Computed values

- gas-phase oxidative addition Ru(chd)(CO)2 + GeH4 → RuH(GeH3)(chd)(CO)2, chd: 1,3-cyclohexadiene: ωB97X-D3(BJ) (remark: a species has a lower, rearranged form) partial charge on the product's ruthenium atom (Hirshfeld scheme) 0.25 e
- insertion RuCl₂(CO)₃(g) + SiF₂(g) → Ru(SiClF₂)Cl(CO)₃(g): ωB97X-D3(BJ) partial charge on the product's ruthenium atom (Hirshfeld scheme) 0.23 e, partial charge on the product's silicon atom (Hirshfeld scheme) 0.33 e